Computed values

formula & case & method & remark & core-level Ru 3d5/2 binding energy (from the Fermi level, calibrated to one measured line) [eV] & core-level Ru 3d5/2 binding-energy shift (relative to the substrate's own line) [eV] \\
\hline
Ru(0001) (clean surface) & surface Ru atom (bonded to 9 Ru, and to Cl and Al of the adsorbate; level with the adsorbate-free surface's top heavy atom) beside intact adsorbed AlMe2Cl, adsorbed at an areal density of 0.99/nm² & RPBE ΔSCF on r2SCAN+rVV10 geometries & its lab check passed, but had no case like this; at best metastable, as a reacted form is lower & 279.72 & -0.27 \\